Computed values

tetragonal Hf₃TiCN₂ (I4mm); DFT (r2SCAN); density of states within about 0.2 eV of the Fermi energy 0.480 states/eV per atom
tetragonal MoPtNi₂ (I4/mmm); DFT (r2SCAN); ab-plane electron-phonon resistivity at 300 K 13.19 uOhm cm; c-axis electron-phonon resistivity at 300 K 53.91 uOhm cm; λ_e-ph 0.382; mean free path of electrons at 300 K 5.290 nm
tetragonal RuSn₂ (I4/mcm), -2% (110) biaxial strain; PET-OMAD-S (machine-learned potential); wavenumber of the lowest-lying optical phonon at the Brillouin zone centre (negative if imaginary) 83.61 1/cm
rhombohedral Pb₂SeTe (R3̄m), +1.5% (0001) biaxial strain; DFT (PBEsol) (remark: without LO-TO splitting); highest phonon wavenumber at q = 0 (without LO–TO splitting) 134 1/cm
HfNb (P21/m); DFT (r2SCAN); crystal density 11.24 g/cm3; nearest-neighbor distance averaged over all atoms 2.858 angstrom; cell length a 3.021 angstrom; b 4.685 angstrom; c-axis length 5.813 angstrom; angle β between the conventional lattice vectors a and c 103.0 degrees
TiPd2In (Fm-3m); rVV10; E_f -0.53 eV/atom
monoclinic V₂TiMoSi₄ (Pm); MACE-MPA-0 (machine-learned potential); bulk modulus B 146 GPa
YIrAl4Si2 (P4/mmm); DFT (PBEsol); wavenumber of the lowest-lying optical phonon at the Brillouin zone centre (negative if imaginary) 43.92 1/cm